Computed values

compound; symmetry; system; method; remark; result
orthorhombic WMoS4; Pmmn; freestanding sheet, thickness 1 layer; PBE+D3(BJ); -; cleavage energy 0.54 J/m^2
rhombohedral Zn2PI; R3m; -; PBE+D3(BJ); without LO-TO splitting; top zone-centre optical mode 353 cm-1